## tetragonal ThRhPd<sub>2</sub> (No. 123)
PBEsol results
intrinsic resistivity at 300 K: 10.0 uOhm cm

## Zn3Te (Pm-3m)
r2SCAN+rVV10 results
density ρ: 7.07 g/cc
energy relative to competing phases: 572 meV atom⁻¹
cohesive energy per atom: 1.58 eV per atom
DOS at E<sub>F</sub>: 0.40 per eV per atom

## triclinic RbB<sub>2</sub>F<sub>7</sub> (No. 1)
r²SCAN results
ε<sub>∞</sub>: 1.74
frequency of the lowest Γ-point optical mode: 36 cm⁻¹
max. Gamma-point phonon frequency (incl. LO/TO splitting): 1327 cm⁻¹

## rhombohedral mercury titanate (No. 161)
r²SCAN results
ε<sub>∞</sub>: 7.00
frequency of the lowest Γ-point optical mode: 65 cm⁻¹
max. Gamma-point phonon frequency (incl. LO/TO splitting): 768 cm⁻¹

## tetragonal KTlTe<sub>2</sub> (No. 140)
r2SCAN+rVV10 results
density ρ: 6.04 g/cc
energy relative to competing phases: 6 meV atom⁻¹
cohesive energy per atom: 2.73 eV per atom

## tetragonal LaPdSi<sub>3</sub> (No. 107), element: Pd
r2SCAN, with a core hole results
average Pd 3d5/2 binding energy (core-hole method): 337.64 eV
span of 3d5/2 XPS binding energies over all palladium sites: 0.00 eV

## β-magnesium diphosphate
r2SCAN+rVV10 results
remark: without LO-TO splitting
top zone-centre optical mode: 1147 cm⁻¹

## BeGa2O4 (P-3m1)
r²SCAN results
formation energy per atom: -2.26 eV per atom

## monoclinic TaMo<sub>2</sub>S<sub>6</sub> (No. 8)
r²SCAN results
formation energy per atom: -1.05 eV per atom

## rhombohedral RbScS<sub>2</sub> (No. 166)
HSE06 results
calculated band gap: 2.77 eV

## monoclinic CsAcGeTe<sub>4</sub> (No. 4)
r2SCAN+rVV10 results
calculated minimum direct band gap: 1.13 eV

## hexagonal Mo<sub>2</sub>AlB (No. 194)
PBEsol results
density ρ: 7.12 g/cc
DOS at E<sub>F</sub>: 0.63 per eV per atom

## monoclinic AgCdTeI (No. 9)
r2SCAN+rVV10 results
formation energy per atom: -0.35 eV per atom

## trigonal disodium hexafluorozirconate (No. 162)
r²SCAN results
remark: without LO-TO splitting
top zone-centre optical mode: 577 cm⁻¹

## cubic SrPd (No. 221)
PBE results
atomic volume: 26.1 Å3/atom

## hexagonal KBa<sub>2</sub>Cu<sub>3</sub>P<sub>3</sub> (No. 187)
r2SCAN+rVV10 results
width of the transparency window above the lowest plasmon: 0.00 eV
hyperbolic bandwidth: 0.36 eV
CIELAB chroma C*<sub>ab</sub>: 7
perceptual lightness L*: 58
colour coordinate a*: 7
CIE 1976 colour parameter b*: 3